formula & symmetry & system & functional & E$_{top}$ − E$_{other}$ for CO (RPA, most favorable other site) [eV] \\
\hline
(100)-oriented Pd$_3$NbTa$_2$ surface & No. 51 & - & the study of adsorption in the RPA (on RPBE's orbitals and structures) & 0.54 \\
(0001)-oriented Cu$_3$Pt$_2$Tb surface & No. 191 & sites: 2 & the study of adsorption in the RPA (on RPBE's orbitals and structures) & -0.17 \\
(100)-oriented SnSc$_3$B surface & No. 221 & - & the study of adsorption in the RPA (on RPBE's orbitals and structures) & 0.20 \\
(0001)-oriented GaNb$_4$C$_3$ surface & No. 194 & - & the study of adsorption in the RPA (on RPBE's orbitals and structures) & 0.36 \\
(11$\bar{2}$0)-oriented In$_3$Ir$_2$ surface & No. 164 & - & the study of adsorption in the RPA (on RPBE's orbitals and structures) & -0.49 \\
(001)-oriented Pd$_3$Ru$_3$Ta$_2$ surface & No. 47 & - & the study of adsorption in the RPA (on RPBE's orbitals and structures) & -0.13 \\
(111)-oriented fluorite-type nickel disilicide surface & - & - & the study of adsorption in the RPA (on RPBE's orbitals and structures) & -0.14 \\
(0001)-oriented Ni$_7$B$_3$ surface & No. 186 & - & the study of adsorption in the RPA (on RPBE's orbitals and structures) & -0.03 \\
(111)-oriented Ir$_6$Sc$_2$B surface & No. 225 & sites: 2 & the study of adsorption in the RPA (on RPBE's orbitals and structures) & -0.24 \\
NbAlB4 & P6/mmm & (0001) surface & the study of adsorption in the RPA (on RPBE's orbitals and structures) & 0.57 \\
(0001)-oriented Re$_2$N surface & No. 194 & - & the study of adsorption in the RPA (on RPBE's orbitals and structures) & -0.45 \\
(110)-oriented B2 nickel monosilicide surface & No. 221 & - & the study of adsorption in the RPA (on RPBE's orbitals and structures) & -0.45 \\